Crystal & Symmetry & System & Theory & Result \\
\hline
Zn2PN3 & Cmc21 & (100) surface & r2SCAN+rVV10 & ionization potential 5.36 eV \\
VTe$_{5}$ & Cmcm, orthorhombic & - & r2SCAN+rVV10 & total magnetic moment per atom 0.00 μB/atom \\